Compound  System  Method  Remark  Average Born effective charge of F along the a axis [e]  Mean Born effective charge Z*bb of F [e]  Average dynamical effective charge of fluorine in the c direction [e]
perovskite SrTiO3 with 1 Ga for Ti and 1 F for O in 8 formula units  lowest arrangement found, stress-free, space group Pm, pseudocubic axes a ≤ b ≤ c  PBEsol on r2SCAN+rVV10 geometries  not checked against measurements; its symmetry isn't settled  -1.39  -1.41  -2.36